Computed values

crystal & space group & system & theory & result \\
\hline
TiVCSi & P$\bar{3}$m1 & - & rMS-RPBEl & N(E) within ~0.2 eV of E$_F$ 0.412 states/eV per atom \\
Mo$_3$AlGa$_2$Sb$_3$ & Fmm2 & - & WC & N(E) within ~0.2 eV of E$_F$ 0.163 states/eV per atom \\
CuMo$_5$ & Cmmm & - & DFT (r2SCAN) & N(E) within ~0.2 eV of E$_F$ 0.967 states/eV per atom \\
SrMgAgSn2 & I-4m2 & - & DFT (PBEsol) & N(E) within ~0.2 eV of E$_F$ 0.222 states/eV per atom; Voigt–Reuss–Hill shear modulus 25.00 GPa; Hill-averaged Young's modulus 64.30 GPa; C$_{11}$ 81.56 GPa; C$_{12}$ 29.26 GPa; C$_{13}$ 33.71 GPa \\
RuPt & P4/mmm & +3.6% shear deformation between [100] and [001] & vdW-DF3-opt2 & N(E) within ~0.2 eV of E$_F$ 1.395 states/eV per atom; average Fermi velocity 4.663 10⁵ m/s; strain-induced change in total energy 12.71 meV/atom; shearing stress (τ) 7.642 GPa \\
LaSr$_2$Ca$_3$ & P4/mmm & - & MS-PBEl & N(E) within ~0.2 eV of E$_F$ 1.349 states/eV per atom \\
Ta$_2$Rh$_2$In & I4/mmm & - & r²SCAN+SOC & N(E) within ~0.2 eV of E$_F$ 0.688 states/eV per atom \\
CuSn$_2$ & R$\bar{3}$m & keeping the AuSn$_2$ lattice & r²SCAN+rVV10 & N(E) within ~0.2 eV of E$_F$ 0.451 states/eV per atom; direction-averaged Drude plasma frequency 8.238 eV; basal-plane Drude plasma energy ħω_p 8.884 eV; intraband plasma energy for polarisation parallel to the c axis 6.763 eV; directionally averaged resistivity–mean free path product 9.113 10⁻¹⁶ Ω m²; ρλ perpendicular to the c-axis 7.918 10⁻¹⁶ Ω m² \\
Sr$_3$Tl$_2$As$_4$ & C2/m & - & TASK & N(E) within ~0.2 eV of E$_F$ 0.078 states/eV per atom \\
Ti$_4$RhAu$_3$ & I4/mmm & - & WC & N(E) within ~0.2 eV of E$_F$ 1.100 states/eV per atom \\
TiZrS$_2$Se$_2$ & P$\bar{3}$m1 & pressurized to 6 GPa & SG4 & N(E) within ~0.2 eV of E$_F$ 0.224 states/eV per atom \\
BaIrZnIn & R3m & - & hybrid DFT (HSE06) & N(E) within ~0.2 eV of E$_F$ 0.584 states/eV per atom; average Fermi velocity 4.104 10⁵ m/s \\
La2TaNb3Ru4 & C222 & - & SG4 & N(E) within ~0.2 eV of E$_F$ 0.784 states/eV per atom \\
WMoN & P4/nmm & keeping the VMoN lattice & DFT (PBEsol) & N(E) within ~0.2 eV of E$_F$ 0.458 states/eV per atom \\
PdNb2S4Se2 & C2/m & +1% uniaxial strain along [010], other dimensions held & vdW-DF-cx & N(E) within ~0.2 eV of E$_F$ 0.172 states/eV per atom \\
CaLaNi2Si4 & Amm2 & - & TM & N(E) within ~0.2 eV of E$_F$ 0.421 states/eV per atom \\
WMoPt$_2$ & I4/mmm & - & AM05 & N(E) within ~0.2 eV of E$_F$ 0.766 states/eV per atom; average Fermi velocity 3.888 10⁵ m/s \\
W$_2$Cr$_3$Fe & Amm2 & keeping the W$_2$Cr$_3$Mo lattice & AM05 & N(E) within ~0.2 eV of E$_F$ 1.009 states/eV per atom; spin polarisation near the Fermi level 36.32 %; maximum local spin moment 1.899 Bohr magnetons \\
Sr$_2$CuZnN & P4/mmm & - & vdW-DF3-opt2 & N(E) within ~0.2 eV of E$_F$ 0.715 states/eV per atom \\
In$_2$BNP$_2$ & Cm & - & AM05 & N(E) within ~0.2 eV of E$_F$ 0.049 states/eV per atom \\
Pb2TiNbO6 & P4/mmm & - & DFT (r2SCAN) & N(E) within ~0.2 eV of E$_F$ 0.240 states/eV per atom \\
Hf$_2$Mo$_3$Pt & R$\bar{3}$m & - & HSEsol & N(E) within ~0.2 eV of E$_F$ 0.676 states/eV per atom \\
ZrAuAl & P6$_3$mc & keeping the ZrAuGa lattice & r²SCAN-L & N(E) within ~0.2 eV of E$_F$ 0.293 states/eV per atom \\
SnSe & I4/mmm & at 2 GPa & DFT-LDA & N(E) within ~0.2 eV of E$_F$ 0.185 states/eV per atom; average Fermi velocity 5.153 10⁵ m/s \\